| crystal | symmetry | system | method | remark | result |
|---|---|---|---|---|---|
| Y3CdAlS7 | P63 | +1.5% biaxial strain in (0001), no Poisson relaxation | DFT-PBE | doubtful | hole effective mass (harmonic mean over directions) 0.868 m₀ |
| CaZrTa2O8 | C2 | -1.5% biaxial strain in the (100) plane | DFT-PBEsol | doubtful | hole effective mass (harmonic mean over directions) 2.056 m₀ |
| HfGeO4 | R-3m | - | DFT-PBEsol | - | hole effective mass (harmonic mean over directions) 0.959 m₀ |
| WO3 | P4/nmm | - | DFT-PBE | doubtful | hole effective mass (harmonic mean over directions) 1.606 m₀ |
| SrPbZr2O6 | P4/mmm | - | DFT-PBEsol | doubtful | hole effective mass (harmonic mean over directions) 1.778 m₀ |
| Sn2Ge3SiN8 | C2 | - | DFT-PBE | doubtful | hole effective mass (harmonic mean over directions) 1.622 m₀ |
| Al3P2As | P3m1 | - | DFT-PBEsol | - | hole effective mass (harmonic mean over directions) 0.307 m₀; modulus of rigidity (Hill average) 43.60 GPa; aggregate Young's modulus Y (VRH) 111.0 GPa; single-crystal elastic constant C11 148.5 GPa; single-crystal elastic constant C12 53.04 GPa |
| MgGeN2 | P21/c | under biaxial strain of -1% in the (010) plane | revTPSS | - | hole effective mass (harmonic mean over directions) 0.838 m₀; E(ε) − E(0) 2.775 meV/atom; mean in-plane stress (negative in compression) -1.697 GPa |
| Sr2HfTiO6 | I4/m | - | DFT-PBEsol | doubtful | hole effective mass (harmonic mean over directions) 1.785 m₀ |
| BN | P-6m2 | +2% biaxial strain in (0001), no Poisson relaxation | GFN1-xTB (tight binding) | doubtful | hole effective mass (harmonic mean over directions) 1.926 m₀ |
| MgZn5O6 | P3m1 | uniaxially strained by -3% along [1-100] | DFT-PBEsol | - | hole effective mass (harmonic mean over directions) 0.580 m₀; E(ε) − E(0) 3.991 meV/atom; uniaxial stress (tension positive) -3.350 GPa |
| ordered InSe0.75S0.25 | P3m1 | - | PBE+D3(BJ) | - | hole effective mass (harmonic mean over directions) 0.137 m₀; modulus of rigidity (Hill average) 15.85 GPa; aggregate Young's modulus Y (VRH) 40.23 GPa; single-crystal elastic constant C11 67.16 GPa; single-crystal elastic constant C12 23.46 GPa |
| cubic BaTiO3 | Pm-3m | -0.75% biaxial strain in the (001) plane | optB86b-vdW | - | hole effective mass (harmonic mean over directions) 1.115 m₀ |
| ordered Ge0.5Si0.5O2 | Cmmm | under 6 GPa pressure | SCAN | - | hole effective mass (harmonic mean over directions) 1.278 m₀ |
| SrCaZr2O6 | Cmmm | - | DFT-PBE | - | hole effective mass (harmonic mean over directions) 1.301 m₀; total-energy difference E − E_P4/mmm -62.82 meV/atom |
| CaAl2HfO6 | Imm2 | +1.2% uniaxial strain along [100] | DFT-PBEsol | - | hole effective mass (harmonic mean over directions) 1.201 m₀; E(ε) − E(0) 1.136 meV/atom; uniaxial stress (tension positive) 3.364 GPa |
| GaAl2P3 | I-4m2 | - | DFT-PBEsol | - | hole effective mass (harmonic mean over directions) 0.296 m₀ |
| AlH3 | R-3c | - | DFT-PBE | doubtful | hole effective mass (harmonic mean over directions) 2.416 m₀ |
| ordered Sn0.25Si0.75O2 | Immm | - | LDA+U | - | hole effective mass (harmonic mean over directions) 1.323 m₀ |
| Ga3AlO6 | Cm | +1.2% uniaxial strain along [100] | DFT-PBEsol | doubtful | hole effective mass (harmonic mean over directions) 3.284 m₀ |
| In2ClBr | - | sheet, +3% biaxial strain in its plane | DFT-PBE | - | hole effective mass (harmonic mean over directions) 0.444 m₀; E(ε) − E(0) 3.500 meV/atom; average in-plane stress (tensile positive) 0.515 N/m |
| B3N2P | Amm2 | - | r2SCAN+D3(BJ) | doubtful | hole effective mass (harmonic mean over directions) 0.468 m₀ |
| Li5AgCl6 | C2/m | - | DFT-PBE | - | hole effective mass (harmonic mean over directions) 1.728 m₀ |
| ordered Sn0.125Si0.875C | Pm | +1.5% biaxial strain in (001), no Poisson relaxation | DFT-PBE | - | hole effective mass (harmonic mean over directions) 0.667 m₀; E(ε) − E(0) 7.971 meV/atom; mean in-plane stress (negative in compression) 7.481 GPa |
| B6N5Sb | R32 | - | rev-vdW-DF2 | - | hole effective mass (harmonic mean over directions) 0.318 m₀ |
| AlB3N4 | R3m | under 1.5 GPa pressure | DFT-PBE | doubtful | hole effective mass (harmonic mean over directions) 0.910 m₀ |
| Pb3ZrTi2O9 | Pmm2 | under biaxial strain of -2% in the (100) plane | DFT-PBEsol | - | hole effective mass (harmonic mean over directions) 0.459 m₀; E(ε) − E(0) 7.161 meV/atom; mean in-plane stress (negative in compression) -4.264 GPa |
| Cu2InAlO4 | P2/m | under biaxial strain of -2.4% in the (001) plane | PBEsol+U | doubtful | hole effective mass (harmonic mean over directions) 1.201 m₀ |
| rocksalt BaO | Fm-3m | under 1 GPa pressure | DFT (r2SCAN) | - | hole effective mass (harmonic mean over directions) 1.018 m₀ |
| MgCd2ZnTe4 | Cm | +1% [001] uniaxial strain, lateral dimensions fixed | DFT-PBE | - | hole effective mass (harmonic mean over directions) 0.208 m₀; E(ε) − E(0) 0.498 meV/atom; uniaxial stress (tension positive) 0.589 GPa |
| Li2LuCl5 | I4/m | - | DFT (LDA) | doubtful | hole effective mass (harmonic mean over directions) 1.125 m₀ |
| GaAlO3 | R-3c | - | DFT (r2SCAN) | - | hole effective mass (harmonic mean over directions) 0.836 m₀ |